First-principles data

Q: What does r2SCAN and r2SCAN+rVV10 give for BaCl2 (space group P-62m)?
A: The optical dielectric constant is 3.12, the ionic contribution to the dielectric constant is 6.50, the refr. index is 1.77, the linear birefringence is 0.022, the sub-gap reflectivity R is 0.077 and the electronic polarizability volume is 8.54 Å³ per formula unit.
Experiment gives BaCl2 (monoclinic) a refractive index of 1.736 (at 589 nm).

Task: estimate the r2SCAN+U result for NbNi2BO6 (space group Pnma).
Answer: one-dimensional rms displacement of Ni atoms at 298 K 0.064 angstrom, one-dimensional rms displacement of Nb atoms at 298 K 0.056 angstrom, one-dimensional rms displacement of B atoms at 298 K 0.064 angstrom and one-dimensional rms displacement of O atoms at 298 K 0.069 angstrom

Q: What does r2SCAN+rVV10 give for Hg2TeO3 (space group Pma2)?
A: The formation enthalpy is -0.69 eV atom⁻¹.

Task: estimate the hybrid DFT (HSE06) result for holes in rock salt samarium monobismuthide.
Answer: thermopower at 600 K for a doping level of 1e+18 cm⁻³ -8 uV/K, thermopower at 600 K for a doping level of 1e+19 cm⁻³ -8 uV/K, thermopower at 600 K for a doping level of 1e+20 cm⁻³ -7 uV/K and thermopower at 600 K for a doping level of 1e+21 cm⁻³ 9 uV/K